First-principles data

## A-lanthanum sesquioxide, Hf-on-La substitution next to a F-on-O substitution, charge -1, spin 1/2, on the O site with 6 La at a mean 2.73 Å, about C1 symmetry, nucleus: La with 7 O at 2.32 to 2.79 Å, 6.68 Å from the atom with the most spin
DD-PBE0 on HSE06 geometries results
remark: the cell is far too small for this state; the isotropic part lacks core polarization
¹³⁹La isotropic hyperfine coupling constant: 21.4 MHz
lanthanum-139 axial hyperfine parameter b (with A∥ = a + 2b): -0.33 MHz